| crystal | symmetry | case | method | remark | result |
|---|---|---|---|---|---|
| BaCd11 | I41/amd | r2SCAN structure | HSE06 + Boltzmann transport with a constant mean free path | the same calculation in r2SCAN missed its lab check; the mean Hall coefficient's sign depends on the scattering that is assumed | ordinary Hall coefficient for B ∥ a and ωcτ ≪ 1 at 295 K (RH < 0 for electrons) 3.13 ×10⁻¹⁰ m³/C; low-field ordinary Hall coefficient RH at 295 K for B ∥ c -4.50 ×10⁻¹⁰ m³/C; 295 K ordinary Hall coeff. (low field, avg. over directions, − for electrons, + for holes) 0.584 ×10⁻¹⁰ m³/C |
| Sr₂Pd | Pnma, no. 62 | r²SCAN geometry, b < a < c setting | r2SCAN + spin-orbit coupling + Boltzmann transport with a constant relaxation time | the same calculation in r2SCAN missed its lab check on Hall coefficients for a constant mean free path | ordinary Hall coefficient for B ∥ a and ωcτ ≪ 1 at 295 K (RH < 0 for electrons) -4.70 ×10⁻¹⁰ m³/C; ordinary Hall effect (OHE) coefficient in a weak b-axis magnetic field at 295 K (negative for electrons) -5.05 ×10⁻¹⁰ m³/C; low-field ordinary Hall coefficient RH at 295 K for B ∥ c -14.1 ×10⁻¹⁰ m³/C; 295 K ordinary Hall coeff. (low field, avg. over directions, − for electrons, + for holes) -7.95 ×10⁻¹⁰ m³/C |
| rock-salt ScSb | Fm-3m | - | RPBE + Boltzmann transport with electron-phonon scattering | the same calculation in r2SCAN missed its lab check on Hall coefficients for a constant mean free path; without dispersion, so weakly bound layers or chains may lie too far apart | ordinary low-field Hall coefficient RH at 295 K (negative for electrons) 4.66 ×10⁻¹⁰ m³/C; μ_Hall (T = 295 K, e-ph scattering only) 25 cm² V⁻¹ s⁻¹ |
| Mo₅Ge₃ | I4/mcm, no. 140 | r2SCAN-optimized geometry | PBEsol + Boltzmann transport with a constant mean free path | the same calculation in r2SCAN missed its lab check | ordinary Hall coefficient for B ∥ a and ωcτ ≪ 1 at 295 K (RH < 0 for electrons) -5.83 ×10⁻¹⁰ m³/C; low-field ordinary Hall coefficient RH at 295 K for B ∥ c 2.12 ×10⁻¹⁰ m³/C; 295 K ordinary Hall coeff. (low field, avg. over directions, − for electrons, + for holes) -3.18 ×10⁻¹⁰ m³/C |
| Sc₄NCl₆ | Pbam, no. 55 | structure optimized with r2SCAN, axes chosen so that b > a > c | HSE06 + Boltzmann transport with a constant relaxation time | the same calculation in r2SCAN missed its lab check on Hall coefficients for a constant mean free path; so anisotropic that a polycrystal's value can lie far from the mean; numerically unsure, as it hardly conducts in one direction | ordinary Hall coefficient for B ∥ a and ωcτ ≪ 1 at 295 K (RH < 0 for electrons) -30.2 ×10⁻¹⁰ m³/C; ordinary Hall effect (OHE) coefficient in a weak b-axis magnetic field at 295 K (negative for electrons) -30.2 ×10⁻¹⁰ m³/C; low-field ordinary Hall coefficient RH at 295 K for B ∥ c 92.6 ×10⁻¹⁰ m³/C; 295 K ordinary Hall coeff. (low field, avg. over directions, − for electrons, + for holes) 10.7 ×10⁻¹⁰ m³/C |
| MgIn₃ | Pm-3m, no. 221 | - | RPBE + Boltzmann transport with electron-phonon scattering | the same calculation in r2SCAN missed its lab check on Hall coefficients for a constant mean free path; may not be converged; the functionals disagree on the Hall coefficient's sign | ordinary low-field Hall coefficient RH at 295 K (negative for electrons) -0.099 ×10⁻¹⁰ m³/C; μ_Hall (T = 295 K, e-ph scattering only) 1.0 cm² V⁻¹ s⁻¹ |
| RbHg₂ | Imma, no. 74 | r²SCAN geometry, a < b < c setting | r2SCAN + Boltzmann transport with a constant mean free path | this method missed its lab check; the bands' parts of the mean Hall coefficient nearly cancel, so unequal scattering could change even its sign | ordinary Hall coefficient for B ∥ a and ωcτ ≪ 1 at 295 K (RH < 0 for electrons) -2.05 ×10⁻¹⁰ m³/C; ordinary Hall effect (OHE) coefficient in a weak b-axis magnetic field at 295 K (negative for electrons) -5.30 ×10⁻¹⁰ m³/C; low-field ordinary Hall coefficient RH at 295 K for B ∥ c -1.60 ×10⁻¹⁰ m³/C; 295 K ordinary Hall coeff. (low field, avg. over directions, − for electrons, + for holes) -2.98 ×10⁻¹⁰ m³/C |
| CaZnSn | P6₃/mmc, no. 194 | r2SCAN-optimized geometry | r2SCAN + Boltzmann transport with a constant relaxation time | this method missed its lab check on Hall coefficients for a constant mean free path; the mean Hall coefficient's sign depends on the scattering that is assumed; so anisotropic that a polycrystal's value can lie far from the mean | ordinary Hall coefficient for B ∥ a and ωcτ ≪ 1 at 295 K (RH < 0 for electrons) 81.6 ×10⁻¹⁰ m³/C; low-field ordinary Hall coefficient RH at 295 K for B ∥ c 129 ×10⁻¹⁰ m³/C; 295 K ordinary Hall coeff. (low field, avg. over directions, − for electrons, + for holes) 97.3 ×10⁻¹⁰ m³/C |
| YPtAs | P6₃/mmc, no. 194 | r2SCAN-optimized geometry | LAK + Boltzmann transport with a constant relaxation time | the same calculation in r2SCAN missed its lab check on Hall coefficients for a constant mean free path; so anisotropic that a polycrystal's value can lie far from the mean | ordinary Hall coefficient for B ∥ a and ωcτ ≪ 1 at 295 K (RH < 0 for electrons) -2.98 ×10⁻¹⁰ m³/C; low-field ordinary Hall coefficient RH at 295 K for B ∥ c 31.5 ×10⁻¹⁰ m³/C; 295 K ordinary Hall coeff. (low field, avg. over directions, − for electrons, + for holes) 8.51 ×10⁻¹⁰ m³/C |
| cementite-type Pd₃P | - | structure optimized with r2SCAN, axes chosen so that b > a > c | LAK + Boltzmann transport with a constant relaxation time | the same calculation in r2SCAN missed its lab check on Hall coefficients for a constant mean free path | ordinary Hall coefficient for B ∥ a and ωcτ ≪ 1 at 295 K (RH < 0 for electrons) 0.478 ×10⁻¹⁰ m³/C; ordinary Hall effect (OHE) coefficient in a weak b-axis magnetic field at 295 K (negative for electrons) -1.08 ×10⁻¹⁰ m³/C; low-field ordinary Hall coefficient RH at 295 K for B ∥ c -2.96 ×10⁻¹⁰ m³/C; 295 K ordinary Hall coeff. (low field, avg. over directions, − for electrons, + for holes) -1.19 ×10⁻¹⁰ m³/C |
| NaBa2O | Cmme | r2SCAN structure, axes a < c < b | HSE06 + Boltzmann transport with a constant mean free path | the same calculation in r2SCAN missed its lab check; without dispersion, so weakly bound layers or chains may lie too far apart | ordinary Hall coefficient for B ∥ a and ωcτ ≪ 1 at 295 K (RH < 0 for electrons) 5.35 ×10⁻¹⁰ m³/C; ordinary Hall effect (OHE) coefficient in a weak b-axis magnetic field at 295 K (negative for electrons) -4.67 ×10⁻¹⁰ m³/C; low-field ordinary Hall coefficient RH at 295 K for B ∥ c -5.32 ×10⁻¹⁰ m³/C; 295 K ordinary Hall coeff. (low field, avg. over directions, − for electrons, + for holes) -1.54 ×10⁻¹⁰ m³/C |
| HfRe₂ | P6₃/mmc, no. 194 | r2SCAN-optimized geometry | LAK + Boltzmann transport with a constant mean free path | the same calculation in r2SCAN missed its lab check | ordinary Hall coefficient for B ∥ a and ωcτ ≪ 1 at 295 K (RH < 0 for electrons) -1.01 ×10⁻¹⁰ m³/C; low-field ordinary Hall coefficient RH at 295 K for B ∥ c 3.82 ×10⁻¹⁰ m³/C; 295 K ordinary Hall coeff. (low field, avg. over directions, − for electrons, + for holes) 0.597 ×10⁻¹⁰ m³/C |